Au2PtLa8 [C2/m, No. 12], recoil-free γ-ray resonance absorption by gold-197 by r2SCAN meta-GGA => quadrupole splitting (QS) at the Au site 2.53 mm/s, principal component of the electric field gradient at the gold site 23.3 ×10²¹ V/m², η_Q(Au) 0.37
AuIrLa3 [P-1, No. 2], recoil-free γ-ray resonance absorption by iridium-193 by r2SCAN meta-GGA => quadrupole splitting (QS) at the Ir site -2.23 mm/s, principal component of the electric field gradient at the iridium site -13.7 ×10²¹ V/m², η_Q(Ir) 0.61
RuCrSr2O6 [C2/m, No. 12] by r2SCAN + spin-orbit coupling => Ru orbital moment for magnetization along the b axis -0.015 μ_B, μ_orb of Cr (spins ∥ [1 0 0.91]) -0.026 μ_B, μ_orb of Ru (spins ∥ [1 0 0.91]) -0.014 μ_B
Au2Cu3Mn [Fddd, No. 70] by r2SCAN meta-GGA => principal component of the electric field gradient at the gold site -2.51 ×10²¹ V/m², η_Q(Au) 0.24
MnAgO4 [P2_1/c, No. 14], Cd-on-Ag substitution (CdAg) by r2SCAN with HSE06 band edges (remark: further charges may be stable) => (+/0) charge transition level below the CBM 0.18 eV
NiCdHgF6 [P-31c, No. 163] by r2SCAN+U => principal component of the electric field gradient at the nickel site 0.078 ×10²¹ V/m², abs(C_Q) for Ni 0.306 MHz, highest NQR transition frequency for Ni 0.153 MHz
Re2SbO6 [C2/c, No. 15], mobile electrons by HSE06 + spin-orbit coupling => Seebeck coefficient at 900 K and a carrier concentration of 1e+18 cm⁻³ -4 μV/K, Seebeck coefficient at 900 K and a carrier concentration of 1e+19 cm⁻³ -4 μV/K, Seebeck coefficient at 900 K and a carrier concentration of 1e+20 cm⁻³ -4 μV/K
CuAu(101) on top of lithium niobate-type LiTaO3(11−20) by r2SCAN+rVV10 (remark: this method failed a lab check: a work of adhesion's change between two substrates) => work of interfacial separation per unit area 1.07 J m⁻², work of adhesion (limited to the metal's work of cohesion) 1.07 J m⁻², wetting angle 104 deg
Fe3Zr2Hf [P4/mmm, No. 123] by r2SCAN meta-GGA => bandwidth of spin-wave excitations 403 meV, maximum magnon propagation speed 70 km/s
NpSc2AuO8 [C2/m, No. 12] by r2SCAN meta-GGA => principal component of the electric field gradient at the gold site 1.92 ×10²¹ V/m², η_Q(Au) 0.81, abs(C_Q) for Au 25.4 MHz, highest NQR transition frequency for Au 14.0 MHz
BiOBr on In2Se3-tet by r2SCAN+rVV10 => interface dipole energy -0.033 eV
Ba2NH [R-3m], O on N's site by r2SCAN with HSE06 band edges (remark: further charges may be stable) => (+/0) charge transition level above the VBM 1.98 eV
PrTeCl [P4/nmm, No. 129], hole transport by HSE06 hybrid DFT => Seebeck coefficient at 600 K and a carrier concentration of 1e+21 cm⁻³ 67 μV/K
Ta3Nb2Au2 [P-1], 197Au Mössbauer spectrum by r2SCAN meta-GGA => quadrupole splitting (QS) at the Au site -1.25 mm/s, principal component of the electric field gradient at the gold site -11.0 ×10²¹ V/m², η_Q(Au) 0.67
MnCu3S4 [I-42m, No. 121] by r2SCAN + spin-orbit coupling => orbital moment of S for c-axis magnetisation -0.003 μ_B, orbital contribution to the S magnetic moment with spins oriented along the a axis -0.003 μ_B
InMnKF6 [P-31c, No. 163] by r2SCAN + spin-orbit coupling => orbital moment of Mn for c-axis magnetisation 0.002 μ_B, Mn orbital moment for magnetization along [1 −1 0] 0.002 μ_B
Rh2Ni3B2 [C2/m, No. 12] by r2SCAN meta-GGA => elastic modulus c35 3.6 GPa
HgSrOSe [P6_3mc, No. 186] by r2SCAN meta-GGA => abs(C_Q) for Hg 194 MHz, highest NQR transition frequency for Hg 97.2 MHz
AgCa4 [I-42d, No. 122] by r2SCAN meta-GGA => density of states at the Fermi energy 0.78 per eV per atom, bare Sommerfeld coefficient 9.20 mJ/(mol K²)
BiHgBa2P [P2_1/m, No. 11] by r2SCAN+rVV10 => principal component of the electric field gradient at the mercury site 53.0 ×10²¹ V/m², η_Q(Hg) 0.56, abs(C_Q) for Hg 496 MHz, highest NQR transition frequency for Hg 260 MHz
IrNi2AgO6 [R3, No. 146] by r2SCAN+U (remark: elastically unstable) => elastic modulus c15 -29.5 GPa
MoNb2O8 [P1, No. 1], Tm-on-Nb substitution (TmNb), 1a site (0.37, 0.13, 0.26), most favorable growth conditions for the defect by r2SCAN with HSE06 band edges => formation energy E_f of the defect with charge +2 for a Fermi level at the top of the valence band 1.95 eV, formation energy E_f of the defect with charge +1 for a Fermi level at the top of the valence band 2.45 eV, formation energy E_f of the defect with charge -2 for a Fermi level at the top of the valence band 6.58 eV
Sr6ScAlB6O18 [R-3, No. 148], Gd-on-Sr substitution (GdSr) by r2SCAN with HSE06 band edges => ZPL energy for hole capture by the 0 charge state 5.69 eV, reorganization energy for hole capture by the q = 0 defect 1.90 eV, avg. phonon energy (h⁺ capture at q = 0) 85 meV, ΔE_b (classical, nonradiative hole capture, q = 0) 1.90 eV, luminescence band maximum for radiative capture of a hole by the defect with charge 0 3.79 eV, emission linewidth at room temperature for hole capture by the 0 charge state 0.98 eV
IrSc3 [Cmcm, No. 63], recoil-free γ-ray resonance absorption by iridium-193 by r2SCAN meta-GGA => quadrupole splitting (QS) at the Ir site 3.21 mm/s, principal component of the electric field gradient at the iridium site 20.8 ×10²¹ V/m², η_Q(Ir) 0.06